First-principles data

thallium manganese cobalt bromide (Tl2MnCoBr6) [P-3m1] ((0001) in-plane biaxial strain of +2.25%, no out-of-plane cell relaxation) was studied in PET-OMat-S (machine-learned potential), where its energy difference ΔE with respect to the unstrained lattice equals 2.671 meV atom⁻¹ and its avg. in-plane stress (+ = tension) equals 0.558 GPa. InBN2 [Cm] (+3% axial strain in the [010] direction) was studied in PBEsol, where its energy difference ΔE with respect to the unstrained lattice equals 14.23 meV atom⁻¹ and its uniaxial stress σ (positive in tension) equals 13.39 GPa. Within GFN1-xTB (tight binding), LiAg3Cl2Br2 [P4mm] (+2% uniaxial strain along [100], other dimensions held) is found to have an energy difference ΔE with respect to the unstrained lattice of 1.737 meV atom⁻¹ and a uniaxial stress σ (positive in tension) of 1.213 GPa. A two-dimensional (2D) nanosheet of platinum selenide (PtSe2) (in-plane uniaxial ε = -1.2%, ⊥ shortest lattice translation) was studied in PBE, where its energy difference ΔE with respect to the unstrained lattice equals 1.342 meV atom⁻¹, its uniaxial stress as force per unit width (positive for tension) equals -0.794 N/m and its mh* (harmonic average over directions) equals 3.135 m₀. Within PET-MAD-S 1.6+D3(BJ) (machine-learned potential), MgZnSi2N4 [Pc] ((001) in-plane biaxial strain of +2%, no out-of-plane cell relaxation) is found to have an energy difference ΔE with respect to the unstrained lattice of 10.92 meV atom⁻¹ and an avg. in-plane stress (+ = tension) of 8.197 GPa. ordered CdS0.8Se0.2 [R3m] ((10-10) in-plane biaxial strain of +1.6%, no out-of-plane cell relaxation) was studied in PBEsol, where its energy difference ΔE with respect to the unstrained lattice equals 4.485 meV atom⁻¹ and its avg. in-plane stress (+ = tension) equals 1.999 GPa. ordered AlP0.25As0.75 [R3m] ((0001) plane strained biaxially by +1.5%) was studied in LDA, where its energy difference ΔE with respect to the unstrained lattice equals 5.387 meV atom⁻¹ and its avg. in-plane stress (+ = tension) equals 2.535 GPa. Within MACE-MPA-0 (machine-learned potential), ordered PbS0.5Se0.5 [P21/m] (-1.2% axial strain in the [001] direction) is found to have an energy difference ΔE with respect to the unstrained lattice of 0.512 meV atom⁻¹ and a uniaxial stress σ (positive in tension) of -0.469 GPa. MgZn2S3 [P3m1] (+2% biaxial strain in the (0001) plane) was studied in LDA, where its energy difference ΔE with respect to the unstrained lattice equals 6.565 meV atom⁻¹ and its avg. in-plane stress (+ = tension) equals 2.783 GPa. Within PET-OMat-S (machine-learned potential), titanium aluminum indium carbide (Ti6AlInC2) [Pmma] ((100) in-plane biaxial strain of +3%, no out-of-plane cell relaxation) is found to have an energy difference ΔE with respect to the unstrained lattice of 27.11 meV atom⁻¹ and an avg. in-plane stress (+ = tension) of 9.055 GPa. ordered Sn0.2Ge0.8 [R3m] ((010) plane strained biaxially by +2.4%) was studied in SCAN, where its energy difference ΔE with respect to the unstrained lattice equals 11.30 meV atom⁻¹ and its avg. in-plane stress (+ = tension) equals 2.734 GPa. Within PBE, ordered Ga0.5Al0.5N [P4/mmm] (-3% [001] uniaxial strain, lateral dimensions fixed) is found to have an energy difference ΔE with respect to the unstrained lattice of 10.58 meV atom⁻¹ and a uniaxial stress σ (positive in tension) of -12.92 GPa. the Ag-Pd-Sn compound Ag2PdSn [Pm] ((001) plane strained biaxially by -1%) was studied in SevenNet-l3i5 (machine-learned potential), where its energy difference ΔE with respect to the unstrained lattice equals 1.131 meV atom⁻¹ and its avg. in-plane stress (+ = tension) equals -0.988 GPa. β-MoSi2 ((0001) plane strained biaxially by +3.6%) was studied in PW91, where its energy difference ΔE with respect to the unstrained lattice equals 38.71 meV atom⁻¹ and its avg. in-plane stress (+ = tension) equals 11.68 GPa. barium silver tin selenide (BaAg2SnSe4) [I222] (-1.5% axial strain in the [001] direction) was studied in MACE-MPA-0+D3(BJ) (machine-learned potential), where its energy difference ΔE with respect to the unstrained lattice equals 0.578 meV atom⁻¹ and its uniaxial stress σ (positive in tension) equals -0.463 GPa. Within SCAN, GaBP2 [P3m1] (+2% [0001] uniaxial strain, lateral dimensions fixed) is found to have an energy difference ΔE with respect to the unstrained lattice of 6.072 meV atom⁻¹ and a uniaxial stress σ (positive in tension) of 6.095 GPa. Within PET-MAD-S 1.6 (machine-learned potential), thiospinel Co3S4 (+0.8% axial strain in the [001] direction) is found to have an energy difference ΔE with respect to the unstrained lattice of 0.580 meV atom⁻¹ and a uniaxial stress σ (positive in tension) of 1.563 GPa. Within MACE-MPA-0+D3(BJ) (machine-learned potential), iridium cobalt silicide (IrCoSi2) [P21] ((001) plane strained biaxially by +2.4%) is found to have an energy difference ΔE with respect to the unstrained lattice of 15.58 meV atom⁻¹ and an avg. in-plane stress (+ = tension) of 8.473 GPa. Al6PAs3Sb2 [P3m1] ((10-10) plane strained biaxially by +1.6%) was studied in SevenNet-l3i5 (machine-learned potential), where its energy difference ΔE with respect to the unstrained lattice equals 4.176 meV atom⁻¹ and its avg. in-plane stress (+ = tension) equals 1.643 GPa. Within MACE-MPA-0 (machine-learned potential), Mg2CdZnO4 [Pm] (+1.6% biaxial strain in the (001) plane) is found to have an energy difference ΔE with respect to the unstrained lattice of 2.987 meV atom⁻¹ and an avg. in-plane stress (+ = tension) of 2.242 GPa. HfSnSi2O8 [I-4m2] ((110) plane strained biaxially by -2%) was studied in SevenNet-l3i5 (machine-learned potential), where its energy difference ΔE with respect to the unstrained lattice equals 8.532 meV atom⁻¹ and its avg. in-plane stress (+ = tension) equals -6.279 GPa. Ba3ZrTi2O9 [P4/mmm] (+3% shear strain between [100] and [001]) was studied in PET-OMat-S (machine-learned potential), where its energy difference ΔE with respect to the unstrained lattice equals 4.020 meV atom⁻¹ and its τ equals 3.107 GPa. Within r2SCAN, calcium tin oxide (Ca2SnO4) [Pbam] (-1.5% axial strain in the [001] direction) is found to have an energy difference ΔE with respect to the unstrained lattice of 2.050 meV atom⁻¹ and a uniaxial stress σ (positive in tension) of -3.393 GPa. A sheet of MoSeTe (-1.5% biaxial strain in its plane) was studied in CHGNet 0.3.0 (machine-learned potential), where its energy difference ΔE with respect to the unstrained lattice equals 3.043 meV atom⁻¹ and its average in-plane stress (tensile positive) equals -1.008 N/m.